Calculated properties

[optB88-vdW//rev-vdW-DF2] reaction NbI5(g) + 13/2 SiH2I2(g) → NbSi2(s) + 9/2 SiI4(g) + 13/2 H2(g) (remark: this method missed its lab check, putting depositions too far uphill): electronic reaction energy = -1.44 eV, reaction free energy with each gas at 1 bar (200 °C) = -2.74 eV, reaction free energy with each gas at 1 bar (300 °C) = -2.97 eV, reaction free energy with each gas at 1 bar (400 °C) = -3.21 eV
[rev-vdW-DF2] reaction Ru(acac)3(g) + 2 AlH3(N(CH3)3)(g) → Ru(s) + 2 AlH2(acac)(g) + Hacac(g) + 2 N(CH3)3(g) + 1/2 H2(g), Hacac: acetylacetone (enol), acac: acetylacetonate (remark: this method missed its lab check, putting depositions too far uphill): electronic reaction energy = -3.26 eV, reaction free energy with each gas at 1 bar (200 °C) = -5.26 eV, reaction free energy with each gas at 1 bar (300 °C) = -5.65 eV, reaction free energy with each gas at 1 bar (400 °C) = -6.04 eV
[RPBE//rev-vdW-DF2] reaction 20 Mo(s) + Mo((CH3)3CN)2Cl2(g) → MoCl2(s) + 8 Mo2C(s) + 2 Mo2N(s) + 9 H2(g) (remark: this method missed its lab check, putting depositions too far uphill): electronic reaction energy = 0.10 eV, reaction free energy with each gas at 1 bar (200 °C) = -6.28 eV, reaction free energy with each gas at 1 bar (300 °C) = -7.16 eV, reaction free energy with each gas at 1 bar (400 °C) = -8.07 eV
[rev-vdW-DF2] reaction 3 Ir(CH2CHCH2)3(g) + 5/2 Si2H6(g) → Ir3Si5(s) + 9 CH3CHCH2(g) + 3 H2(g) (remark: this method missed its lab check, putting depositions too far uphill): electronic reaction energy = -12.87 eV, reaction free energy with each gas at 1 bar (200 °C) = -17.32 eV, reaction free energy with each gas at 1 bar (300 °C) = -18.32 eV, reaction free energy with each gas at 1 bar (400 °C) = -19.30 eV
[optB88-vdW//rev-vdW-DF2] reaction Ir(EtCp)(CO)2(g) + 1/4 O2(g) → Ir(s) + cyclo[C(CHCH3)CHCHCHCH](g) + 2 CO(g) + 1/2 H2O(g) (remark: this method missed its lab check, putting depositions too far uphill): electronic reaction energy = 1.09 eV, reaction free energy with each gas at 1 bar (200 °C) = -0.72 eV, reaction free energy with each gas at 1 bar (300 °C) = -1.06 eV, reaction free energy with each gas at 1 bar (400 °C) = -1.40 eV
[r2SCAN+rVV10//rev-vdW-DF2] gas-to-solid reaction forming one TiSi2(s) from Ti(C6H6)2(g) and 4 SiHCl3(g), with 2 C6H6(g), 2 SiCl4(g) and 4 HCl(g) as by-products (remark: this method missed its lab check, putting depositions too far uphill): electronic reaction energy = 1.69 eV, reaction free energy with each gas at 1 bar (200 °C) = -0.02 eV, reaction free energy with each gas at 1 bar (300 °C) = -0.37 eV, reaction free energy with each gas at 1 bar (400 °C) = -0.71 eV
[r2SCAN+rVV10//rev-vdW-DF2] reaction 4 PtSi(s) + PtCl2(CO)2(g) → 5/2 Pt2Si(s) + SiO2(s) + 2 C(s) + 1/2 SiCl4(g) (remark: this method missed its lab check, putting depositions too far uphill): electronic reaction energy = -8.56 eV, reaction free energy with each gas at 1 bar (200 °C) = -7.54 eV, reaction free energy with each gas at 1 bar (300 °C) = -7.35 eV, reaction free energy with each gas at 1 bar (400 °C) = -7.15 eV
[rev-vdW-DF2] the reaction Rh(Me-amd)(CO)2(g) → Rh(s) + 1/2 CH3NC(CH3)NCH2(g) + HCN(g) + 2 CO(g) + CH4(g), Me-amd: N,N'-dimethylacetamidinate (remark: this method missed its lab check, putting depositions too far uphill): electronic reaction energy = 2.63 eV, reaction free energy with each gas at 1 bar (200 °C) = -0.04 eV, reaction free energy with each gas at 1 bar (300 °C) = -0.53 eV, reaction free energy with each gas at 1 bar (400 °C) = -1.02 eV
[optB88-vdW//rev-vdW-DF2] the reaction MoO2Br2(g) + 3 SiH4(g) → Mo(s) + SiBr2(g) + 2 SiH3OH(g) + 2 H2(g) (remark: this method missed its lab check, putting depositions too far uphill): electronic reaction energy = -0.67 eV, reaction free energy with each gas at 1 bar (200 °C) = -1.28 eV, reaction free energy with each gas at 1 bar (300 °C) = -1.44 eV, reaction free energy with each gas at 1 bar (400 °C) = -1.60 eV
[optB88-vdW//rev-vdW-DF2] reaction 4 CuAl2(s) + [CuI]3(g) → AlI3(s) + 7 CuAl(s) (remark: this method missed its lab check, putting depositions too far uphill): electronic reaction energy = -4.88 eV, reaction free energy with each gas at 1 bar (200 °C) = -3.74 eV, reaction free energy with each gas at 1 bar (300 °C) = -3.52 eV, reaction free energy with each gas at 1 bar (400 °C) = -3.29 eV
[optB88-vdW//rev-vdW-DF2] the reaction 3/4 WSi2(s) + WOCl4(g) → 1/2 SiO2(s) + 7/4 W(s) + SiCl4(g) (remark: this method missed its lab check, putting depositions too far uphill): electronic reaction energy = -3.00 eV, reaction free energy with each gas at 1 bar (200 °C) = -2.83 eV, reaction free energy with each gas at 1 bar (300 °C) = -2.79 eV, reaction free energy with each gas at 1 bar (400 °C) = -2.76 eV
[RPBE//rev-vdW-DF2] gas-to-solid reaction forming one MoSi2(s) from MoCl4(g) and 4 SiH3Cl(g), with 2 SiCl4(g) and 6 H2(g) as by-products (remark: this method missed its lab check, putting depositions too far uphill): electronic reaction energy = -3.48 eV, reaction free energy with each gas at 1 bar (200 °C) = -4.54 eV, reaction free energy with each gas at 1 bar (300 °C) = -4.72 eV, reaction free energy with each gas at 1 bar (400 °C) = -4.91 eV
[rev-vdW-DF2] reaction Sc(acac)3(g) + 3 [Al(CH3)2Cl]2(g) → Al3Sc(s) + 3 Al(acac)Cl2(g) + 4 CH3CCH(g) + 10 H2(g), acac: acetylacetonate (remark: this method missed its lab check, putting depositions too far uphill): electronic reaction energy = 13.62 eV, reaction free energy with each gas at 1 bar (200 °C) = 4.41 eV, reaction free energy with each gas at 1 bar (300 °C) = 2.88 eV, reaction free energy with each gas at 1 bar (400 °C) = 1.35 eV
[rev-vdW-DF2] reaction Rh(acac)3(g) + AlI3(g) + 12 H2(g) → RhAl(s) + 15/2 C2H4(g) + 6 H2O(g) + 3 HI(g), acac: acetylacetonate (remark: this method missed its lab check, putting depositions too far uphill): electronic reaction energy = 1.52 eV, reaction free energy with each gas at 1 bar (200 °C) = -0.69 eV, reaction free energy with each gas at 1 bar (300 °C) = -1.39 eV, reaction free energy with each gas at 1 bar (400 °C) = -2.04 eV
[r2SCAN+rVV10//rev-vdW-DF2] the reaction 2 Ru(Me-amd)2(CO)2(g) + 3 SiH4(g) → Ru2Si3(s) + 6 C2H4(g) + 4 HCN(g) + 4 CO(g) + 4 H2(g) + 4 NH3(g), Me-amd: N,N'-dimethylacetamidinate (remark: this method missed its lab check, putting depositions too far uphill): electronic reaction energy = 8.80 eV, reaction free energy with each gas at 1 bar (200 °C) = -3.72 eV, reaction free energy with each gas at 1 bar (300 °C) = -6.12 eV, reaction free energy with each gas at 1 bar (400 °C) = -8.51 eV
[r2SCAN+rVV10//rev-vdW-DF2] reaction RuF5(g) + 7 [Al(CH3)2Cl]2(g) → RuAl2(s) + 5 Al(CH3)2F(g) + 7 Al(CH3)Cl2(g) + 11 CH3(g) (remark: this method missed its lab check, putting depositions too far uphill): electronic reaction energy = 15.60 eV, reaction free energy with each gas at 1 bar (200 °C) = 2.92 eV, reaction free energy with each gas at 1 bar (300 °C) = 0.59 eV, reaction free energy with each gas at 1 bar (400 °C) = -1.72 eV